With r²SCAN, we obtain for the (10-10) NiAs-type ZrTe surface (P6_3/mmc, No. 194) a surface energy of 0.81 J/m2.
Calculations on the (110) LaZn3Si surface (I4mm, No. 107) with r²SCAN yield a surface energy of 1.22 J/m2.
Calculations on the (11-20) Mg2ZnAs2 surface (P3m1, No. 156) with r2SCAN+rVV10 yield a surface energy of 0.90 J/m2.
With r²SCAN, we obtain for the (010) surface of Nb3V5 (Cmmm) a surface energy of 2.33 J/m2.
Calculations on the (101) β-Rh2As surface with GGA-PBEsol yield a surface energy of 1.63 J/m2.
With r²SCAN, we obtain for the (11-20) Sr24Hf5ZrO36 surface (P-3, No. 147) a surface energy of 0.86 J/m2.
Calculations on the (001) SrCoAl4 surface (Pmma, No. 51) (spin polarization neglected) with r²SCAN yield a surface energy of 0.93 J/m2.
Calculations on the (02-21) surface of In6SnBr8 (R-3) with r2SCAN+rVV10 yield a surface energy of 0.19 J/m2.
Calculations on the (210) Gd2Pd2Cd surface (P4/mbm, No. 127) with r²SCAN yield a surface energy of 1.22 J/m2.
With r²SCAN, we obtain for the (112) KNaLaNbO5 surface (P4/nmm, No. 129) a surface energy of 0.69 J/m2.
Calculations on the (-322) NbBrCl4 surface (P-1, No. 2) with r2SCAN+rVV10 yield a surface energy of 0.14 J/m2.
With r²SCAN, we obtain for the (0001) MgTiN2 surface (R-3m, No. 166) (remark: may be polar) a surface energy of 4.20 J/m2.
With r²SCAN, we obtain for the (10-13) LaScPd2Ge2 surface (P-3m1, No. 164) a surface energy of 1.27 J/m2.
Calculations on the (21-30) Ta2Co3Si surface (P6_3/mmc, No. 194) with r²SCAN yield a surface energy of 2.97 J/m2.
Calculations on the (40-1) surface of Zn16Si16Sb31P (C2) with r²SCAN (remark: may be polar) yield a surface energy of 0.70 J/m2.
With r²SCAN, we obtain for the (116) surface of ScPd7Si2 (I4/mmm) a surface energy of 1.52 J/m2.
Calculations on the (011) surface of Zr3GaC (Cmcm) with r²SCAN yield a surface energy of 1.85 J/m2.
With r²SCAN, we obtain for the (100) NaCl-type GaTe surface a surface energy of 0.23 J/m2.
With r²SCAN, we obtain for the (101) Ta2N surface (P4_2/mnm, No. 136) (remark: perhaps lowered by a distortion) a surface energy of 2.26 J/m2.
With r2SCAN+rVV10, we obtain for the (11-21) MgAuIn surface (P-62m, No. 189) a surface energy of 0.89 J/m2.
Calculations on the (20-1) surface of ScTeSe4 (C2/m) with rev-vdW-DF2 yield a surface energy of 0.28 J/m2.
With r2SCAN+rVV10, we obtain for the (010) Y2Te5 surface (Cmcm, No. 63) a surface energy of 0.19 J/m2.
Calculations on the (100) surface of FeCo (Fd-3m) with r²SCAN yield a surface energy of 2.75 J/m2.
Calculations on the (110) surface of TiTc2Sb (Fm-3m) with r²SCAN yield a surface energy of 2.09 J/m2.
With r²SCAN, we obtain for the (100) Ca3NiPd surface (P2_1/m, No. 11) (spin polarization neglected) a surface energy of 0.67 J/m2.
Calculations on the (100) surface of MgCuSn (F-43m) with r²SCAN yield a surface energy of 1.12 J/m2.
With r2SCAN+rVV10, we obtain for the (211) surface of ZnInAlS4 (I-4) a surface energy of 0.79 J/m2.
With r²SCAN, we obtain for the (110) Ag16ScGa7B8S32 surface (I-4, No. 82) a surface energy of 0.37 J/m2.
With r²SCAN, we obtain for the (01-15) PbMgO3 surface (R-3, No. 148) a surface energy of 1.15 J/m2.
With r²SCAN, we obtain for the (210) surface of Zn5SeS4 (I-4) a surface energy of 0.52 J/m2.
With GGA-PBEsol, we obtain for the (111) surface of ThFe2SiC (Cmcm) (no spin) a surface energy of 2.31 J/m2.
With r2SCAN+rVV10, we obtain for the (101) ZnMo8O10 surface (I4_1md, No. 109) a surface energy of 2.29 J/m2.